Computed values

According to DFT-PBEsol, strontium rhodium palladium antimonide (Sr2Rh4PdSb3) (space group No. 115) has a density of states within about 0.4 eV of the Fermi energy of 0.703 states/eV per atom.

According to PET-OMat-S (machine-learned potential), the intermetallic Ba2Sr6Ca(001) surface (space group No. 12) (11.9 Å film) has a surface energy σ of 0.34 J/m2.

According to HISS, the intermetallic YNi4GaAl2(11-20) surface (space group No. 166) (10.0 Å film) has a computed bandgap of 0.00 eV.

According to DFT-HSE06, the (110) surface of Pt4AuCu (space group P4/mmm) (7.8 Å film) has a WF of 5.53 eV.